rhombohedral ScAlF₆ [R-3, #148] was studied in GGA-PBEsol, where its calculated E_gap equals 6.62 eV. Within WC, tetragonal Ti₂PtPdCu₂Al₂ [P-4m2, #115] is found to have an average DOS within approximately ±0.2 eV of the Fermi level of 0.477 states/eV per atom. tetragonal RuPtCuAl₃ [I4/mmm, #139] was studied in HSE, where its formation enthalpy equals -0.82 eV/atom. Within r2SCAN-L, PdSnTe [F-43m] is found to have a formation enthalpy of -0.27 eV/atom. Measurements on SrO2 (I4/mmm) find a formation enthalpy of -156.4 kcal/mol, or -2.261 eV/atom (single crystal, 298 K). tetragonal SrO₂ [P4₂/mnm, #136] was studied in r²SCAN, where its formation enthalpy equals -2.02 eV/atom. orthorhombic In₃P₂N [Imm2, #44] was studied in HISS, where its calculated direct gap E_g,dir equals 0.638 eV. Within SCAN, tetragonal Pb₃SnSeTe₃ [P4/mmm, #123] (+1% biaxial strain parallel to (001)) is found to have a ΔE vs. the undeformed cell of 2.617 meV/atom and a mean biaxial stress (tension positive) of 1.215 GPa. Within LDA, tetragonal SrAgSi [I-4m2, #119] is found to have an average DOS within approximately ±0.2 eV of the Fermi level of 0.610 states/eV per atom.